Computed values

GaNbZr (P6_3/mmc) by r2SCAN+rVV10 => shear modulus 75 GPa, elastic modulus (E) 191 GPa
post-perovskite calcium iridate by r2SCAN meta-GGA => shear modulus 83 GPa, elastic modulus (E) 215 GPa
BaTiAs2O8 (C2/m) by r2SCAN+rVV10 => shear modulus 42 GPa, elastic modulus (E) 103 GPa
tistarite (titanium sesquioxide) by r2SCAN meta-GGA => shear modulus 97 GPa, elastic modulus (E) 254 GPa [measured: shear modulus = 94.5 GPa]
GaPd5Dy (P4/mmm) by r2SCAN meta-GGA => shear modulus 50 GPa, elastic modulus (E) 134 GPa
Hf6P2N (C2/m) by r2SCAN meta-GGA => shear modulus 94 GPa, elastic modulus (E) 237 GPa
LuGaB2O6 (R-3) by r2SCAN meta-GGA => shear modulus 87 GPa, elastic modulus (E) 227 GPa
rhombohedral BaTiO3 (R3m) by r2SCAN+rVV10 => shear modulus 56 GPa, elastic modulus (E) 146 GPa [measured: BaTiO3 (P4mm): Young's modulus = 110 GPa (298 K, poled ceramic); BaTiO3 (tetragonal, P4mm): shear modulus = 67 GPa (polycrystal, 293 K, isotropic average from single-crystal data)]
Sn2Ti (Fddd) by r2SCAN+rVV10 => shear modulus 38 GPa, elastic modulus (E) 98 GPa
Cu16Fe8SbSi7Se32 (C2) by r2SCAN meta-GGA => shear modulus 24 GPa, elastic modulus (E) 65 GPa
Tl2MgGd (P4/mmm) by r2SCAN meta-GGA => shear modulus 33 GPa, elastic modulus (E) 83 GPa
PtPdNb6 (Pm-3) by r2SCAN meta-GGA => shear modulus 85 GPa, elastic modulus (E) 223 GPa
Bi3La10Te3 (P-62m) by r2SCAN+rVV10 => shear modulus 29 GPa, elastic modulus (E) 75 GPa
Bi3Hf4Te (Pmmn) by r2SCAN+rVV10 => shear modulus 31 GPa, elastic modulus (E) 76 GPa
Al2CoHf (Cmcm) by DFT-LDA => shear modulus 79 GPa, elastic modulus (E) 202 GPa
MgCa2Sb2 (Pnma) by r2SCAN+rVV10 => shear modulus 25 GPa, elastic modulus (E) 62 GPa
Cr2ScLiO8 (C2/m) by r2SCAN+U => shear modulus 32 GPa, elastic modulus (E) 77 GPa
BaMnB2O5 (P21/c) by r2SCAN meta-GGA => shear modulus 34 GPa, elastic modulus (E) 89 GPa
FeTi3As2 (Pmc2_1) by r2SCAN meta-GGA => shear modulus 76 GPa, elastic modulus (E) 195 GPa
La5Te4I (R-3m) by r2SCAN+rVV10 => shear modulus 21 GPa, elastic modulus (E) 56 GPa
BeMgSi2As4 (I-4) by r2SCAN meta-GGA => shear modulus 44 GPa, elastic modulus (E) 109 GPa
Ni9NbSc2 (P6_3/mmc) by r2SCAN meta-GGA => shear modulus 83 GPa, elastic modulus (E) 217 GPa
HfSb2 (hafnium diantimonide) (C2/m) by r2SCAN meta-GGA => shear modulus 42 GPa, elastic modulus (E) 107 GPa
Zr5Pb3 (P63/mcm) by GGA-PBEsol => shear modulus 42 GPa, elastic modulus (E) 112 GPa